Q: What does r²SCAN give for an I$_{\mathrm{i}}$ center in TiN in Fm$\bar{3}$m (host N forced off its site and replaced there by I, exposed to 1 bar HI + 1 bar H$_2$, compound formation suppressed) (remark: not checked against measurements; the small cell strains the interstitial, raising its energy)?
A: The log10 of the iodine solubility (atoms per host atom) at 100 °C is -209.4, the log10 of the iodine solubility (atoms per host atom) at 400 °C is -118.4 and the log10 of the iodine solubility (atoms per host atom) at 800 °C is -76.1.

Task: estimate the r2SCAN-D4//ωB97X-D3(BJ) result for gaseous MnO(OH)2⁺ (triplet, cation of: dihydroxooxomanganese) (remark: the singlet is spin-contaminated, so the true gap is probably about twice this; a ground state's spin is unsure).
Answer: E(singlet) − E(triplet) 0.30 eV

Q: What does r2SCAN ΔSCF on r2SCAN+rVV10 geometries give for an O atom (bonded to C, and to 2 Mo of the surface) of intact adsorbed CO on clean (110) surface of molybdenum (surface coverage 0.89 nm⁻²)?
A: The O 1s core-level binding energy (CLBE, Fermi-level reference, aligned to one measured peak) is 531.64 eV.

Q: What does PBE0-D3(BJ)//ωB97X-D3(BJ) give for the IrCl3 + F channel of gas-phase IrFCl3 dissociation (remark: not checked against measurements)?
A: The BDE at 0 K is 3.16 eV.

Task: estimate the ωB97M-V//ωB97X-D3(BJ) result for the gas-phase dissociation Sb(OEt)2⁻ → Sb(OEt) + OEt⁻ (remark: not checked against measurements).
Answer: E$_{diss}$ at 0 K 2.52 eV

Q: What does rev-vdW-DF2//r2SCAN+rVV10 give for the reaction Si2H6(g) → SiH3* + SiH3* (dissociative adsorption; SiH3 goes to the Si atom and SiH3 to the Ga atom) at the two atoms of one dimer (bare Si and bare Ga) on H/Si(001)-(2×1), H-covered everywhere but the reaction site (lateral cell area of 2.36 nm²) (remark: r2SCAN+rVV10 missed its lab check on barriers)?
A: The E$_a$ from the adsorbed state is 0.48 eV, the transition-state energy relative to the separated reactants is 0.07 eV, the E$_a$,rev is 1.41 eV and the E$_a$,overall (largest energy increase from any state to a later one) is 0.48 eV.

Task: estimate the r2SCAN+rVV10 result for one Nb atom on a free-standing graphene membrane with a H-terminated nanopore made by removing one six-membered ring, with 6 rim atoms bearing one H each (TS for passing through the sheet) (remark: the highest hop lies on one face, not in the crossing).
Answer: atom–sheet distance, measured from the sheet's mid-plane 1.25 Å, Bader charge on the Nb atom 1.19 e, Hirshfeld moment on Nb 1.19 μ_B, total magnetic moment 1 μ_B, r$_{min}$(Nb–H) 1.81 Å and r$_{min}$(Nb–C) 2.02 Å

Task: estimate the r2SCAN+rVV10//rev-vdW-DF2 result for the dissociation step *CCHCCHCO → *CHCCHC + *CO on the (0001) facet of Co (remark: not checked against measurements; its magnetic state may differ from rev-vdW-DF2's).
Answer: reaction energy at infinite separation of the adsorbed species -0.57 eV

Task: estimate the ωB97M-V//PBE0-D3(BJ) result for the gas-phase reaction TiCp2Cl2 + HF → TiCp2FCl + HCl (remark: not checked against measurements; the barrier from the reactants' complex may be much higher).
Answer: enthalpy of activation at 298 K (one step, relative to separated reactants) 45.7 kJ mol⁻¹, one-step Gibbs free energy barrier at 298 K and 1 bar relative to the separated reactants 88 kJ mol⁻¹, one-step Gibbs free energy barrier at 500 K and 1 bar relative to the separated reactants 118 kJ mol⁻¹ and one-step Gibbs free energy barrier at 700 K and 1 bar relative to the separated reactants 148 kJ mol⁻¹

Q: What does ωB97X-D3(BJ) give for gaseous Zn(CH2tBu)Cl⁺ (doublet, cation of: chloro(neopentyl)zinc)?
A: The stockholder (Hirshfeld) charge on Zn is 0.64 e, the Hirshfeld charge on the neopentyl ligand is 0.54 e, the stockholder (Hirshfeld) charge on Cl is -0.19 e, the Zn Hirshfeld spin population is 0.18, the Hirshfeld spin population on the neopentyl ligand is 0.76 and the Cl Hirshfeld spin population is 0.06.

Q: What does B3LYP-D4/C-PCM give for the fourth transition state in the aqueous cleavage of the Si-O bond of SiF3-OSi(OH)2F (a cluster model of SiO2) by OH⁻ (3 further explicit waters, etchant at 1 mol/L, associative path; at this point: Si-O breaks and 3 H transfers)?
A: The Si-O bond distance (bond to the leaving group) is 1.867 Å and the imaginary-mode frequency ν$_i$ (magnitude) is 484 cm⁻¹.

Q: What does r2SCAN with semicore states give for an O atom (bonded to 1 Ga and 3 Zn at 1.85 to 2.18 Å) in InGaZnO$_4$ in a low-density amorphous state at 4.75 g/cm³ (pristine structure from quench run 3) (remark: such values missed their lab check; a learned potential made the glass)?
A: The ¹⁷O quadrupole coupling C_Q (eQV_zz/h) is -3.19 MHz.